Task: estimate the r2SCAN meta-GGA result for NbVPt2 [P4/mmm].
Answer: niobium 4d density of states at the Fermi energy per eV per niobium atom 0.57, vanadium 3d density of states at the Fermi energy per eV per vanadium atom 1.05 and platinum 5d density of states at the Fermi energy per eV per platinum atom 0.18

Q: What does r2SCAN meta-GGA give for Co₂Ir intermetallic [Cm]?
A: The cobalt 3d density of states at the Fermi energy per eV per cobalt atom is 0.78 and the iridium 5d density of states at the Fermi energy per eV per iridium atom is 0.60.

Task: estimate the r2SCAN meta-GGA result for Ni₅Rh₂Pd₂ intermetallic [P-1].
Answer: nickel 3d density of states at the Fermi energy per eV per nickel atom 1.10, rhodium 4d density of states at the Fermi energy per eV per rhodium atom 0.87 and palladium 4d density of states at the Fermi energy per eV per palladium atom 0.58

Task: estimate the r2SCAN meta-GGA result for iridium indium boride (Ir₂In₂B) [Immm].
Answer: iridium 5d density of states at the Fermi energy per eV per iridium atom 0.37, indium 5s density of states at the Fermi energy per eV per indium atom 0.072, indium 5p density of states at the Fermi energy per eV per indium atom 0.17 and boron 2p density of states at the Fermi energy per eV per boron atom 0.077

Q: What does r2SCAN meta-GGA give for WMn₈Ru₃ intermetallic [P3m1]?
A: The tungsten 5d density of states at the Fermi energy per eV per tungsten atom is 1.04, the manganese 3d density of states at the Fermi energy per eV per manganese atom is 0.64 and the ruthenium 4d density of states at the Fermi energy per eV per ruthenium atom is 0.83.

Task: estimate the r2SCAN meta-GGA result for Pd3CuZn [Cmcm].
Answer: palladium 4d density of states at the Fermi energy per eV per palladium atom 0.26, copper 3d density of states at the Fermi energy per eV per copper atom 0.14 and zinc 3d density of states at the Fermi energy per eV per zinc atom 0.006

Task: estimate the r2SCAN meta-GGA result for YMg₂Ni₉ intermetallic [R-3m].
Answer: yttrium 4d density of states at the Fermi energy per eV per yttrium atom 0.27 and nickel 3d density of states at the Fermi energy per eV per nickel atom 0.70

Q: What does r2SCAN+rVV10 give for lithium strontium antimonide (Li₄Sr₃Sb₄) [Immm]?
A: The strontium 4d density of states at the Fermi energy per eV per strontium atom is 0.085, the antimony 5s density of states at the Fermi energy per eV per antimony atom is 0.010 and the antimony 5p density of states at the Fermi energy per eV per antimony atom is 0.18.